(2×2)-O_fcc/Ir(111) at θ_O = 0.25, surface Ir atom (bonded to 9 Ir, and to Cl of the adsorbate; 1.2 Å below the adsorbate-free surface's top heavy atom; one of 2 alike) beside intact adsorbed ZrCl4, adsorbate coverage of 0.98 per nm² by r2SCAN ΔSCF on r2SCAN+rVV10 geometries (remark: its lab check passed, but had no case like this) → Ir 4f7/2 BE (vs. E$_F$, one-point calibration to experiment) 60.46 eV, Ir 4f7/2 BE shift from the substrate signal -0.34 eV, initial-state term of ΔE$_B$(Ir 4f7/2) relative to the substrate line -0.39 eV, final-state term of ΔE$_B$(Ir 4f7/2) relative to the substrate peak 0.05 eV